crystal  symmetry  case  method  E_surf [J m⁻²]
Tl2ZrTa2WO11  P-1  (12-3) surface  r²SCAN  0.85
HfS (10-13)  P63/mmc  -  r²SCAN  0.84